| crystal | symmetry | system | method | remark | conduction band minimum below the vacuum level [eV] |
|---|---|---|---|---|---|
| MgCd5Te6 | Cm | (010) surface, 20.6 Å film | vdW-DF2 | - | 4.59 |
| HfZr2S3Se3 | - | neutral zirconium vacancy defect (site 2 of 2) in a sheet, 27-atom host supercell | mTASK | doubtful | 4.35 |